We ran r²SCAN+rVV10 on the reaction O-H* + TiBr4 → O-TiBr3* + HBr (first ligand exchange) on (101)-oriented alpha-cristobalite SiO2 with a silanol number of 4.9 OH/nm2 (all single silanols) (1.63 nm² cell) and found that its change in the cell's outward dipole (after the step, with any gaseous product gone, from the surface before the step) is -0.06 e Å. When the etch step (*N)2(*NH)Si(SH) + H2O(g) → (*N)2Si(OH)(SH)···*NH2 (H2O adding across the Si-N back bond (to *NH)) on NH2/NH-terminated β-Si3N4(0001) (6.0 NH2/nm², 6.0 NH/nm²) (1.50 nm² cell) is calculated with r²SCAN+rVV10, the change in the cell's outward dipole (with the products adsorbed, from the surface before the step) is -0.11 e Å. We ran r²SCAN+rVV10 on the etch step (*Si)2(*SiH)Si(OCH3) + HF(g) → (*Si)2SiF(OCH3) + *SiH2 (HF breaking the Si-Si dimer bond) on (2×1) Si(100) with one hydrogen atom chemisorbed on each atom of the surface dimers (1.18 nm² cell) and found that its change in the cell's outward dipole (at the transition state, from the surface before the step) is 0.00 e Å, its Hirshfeld charge of the reacting F atom (at the transition state) is -0.15 e, its Hirshfeld charge of the reacting H atom (at the transition state) is 0.04 e and its change in the cell's outward dipole (with the products adsorbed, from the surface before the step) is 0.04 e Å. When the etch step (*Ge)(*GeH)(*Si)SiH + H2O2(g) → (*Ge)(*GeH)SiH(OH) + *Si(OH) (H2O2 breaking the Si-Si back bond) on Si0.5Ge0.5(100)-(2×1), with one H on each dimer atom (at the Si that starts bonded to H at 1.49, Si at 2.36, Ge at 2.40 and Ge at 2.45 Å, whose 2.36 Å bond breaks, 1.22 nm² cell) is calculated with r²SCAN+rVV10 (remark: one random arrangement of the alloy), the change in the cell's outward dipole (after the step, with any gaseous product gone, from the surface before the step) is 0.16 e Å. We ran r²SCAN+rVV10 on a neutral C atom on Si's site in clean Si(001)-2×1, calculated in a cell of four dimers (1.18 nm² cell) and found that its change in the cell's outward dipole (with C in the sixth atomic layer, from the slab with C in the ninth atomic layer) is 0.00 e Å. When a neutral N atom on Si's site in H-covered 4H-SiC(0001) (0.98 nm² cell) is calculated with r²SCAN+rVV10 (remark: includes a rearrangement of the surface; the dopant has lost some of that site's bonds), the change in the cell's outward dipole (with N in the top atomic layer, from the slab with N in the fifth atomic layer) is 0.05 e Å and the change in the cell's outward dipole (with N in the third atomic layer, from the slab with N in the fifth atomic layer) is 0.03 e Å. When the etch step (*Ge)(*GeH)2GeH + H2O(g) → (*GeH)2GeH(OH) + *GeH (H2O breaking the Ge-Ge back bond) on hydrogen-terminated germanium (110) with one Ge-H bond per top-layer atom (1.36 nm² cell) is calculated with r²SCAN+rVV10, the change in the cell's outward dipole (with the products adsorbed, from the surface before the step) is -0.06 e Å.